Simulation summary

With r2SCAN+rVV10, we obtain for an isolated Sn atom on suspended single-layer h-BN with a V_B defect whose 3 nearest-neighbour atoms are replaced by O (at the saddle point for penetration through the sheet) an E<sub>def</sub>(sheet) of 9.53 eV.

With rev-vdW-DF2, we obtain for the reaction cyclo[CH(O)CHCHCHCHCH]* → cyclo[CCHCH(O)CHCHCH]* + H* on Ir(211) (remark: this method missed its lab check) an activation energy (E<sub>a</sub>) relative to the adsorbed reactant state of 0.79 eV.